{"formula": "(2 0 -1)-oriented Sc3C2 surface", "sg": "No. 12", "xc": "r2SCAN meta-GGA", "surface energy [J/m^2]": 1.5}
{"formula": "copper aluminum ditelluride", "sg": "No. 29", "xc": "r2SCAN+rVV10", "volume [A^3/atom]": 28}